DFT results

When the point defect Ag_Cd in cadmium indium oxide CdIn2O4 (I41/amd) (1 in 4) is calculated with r2SCAN+D3(BJ), the theoretical maximum bandgap in the neighbourhood of the Fermi energy is 0.866 eV and the theoretical E_gap (HOMO-LUMO) is 0.000 eV.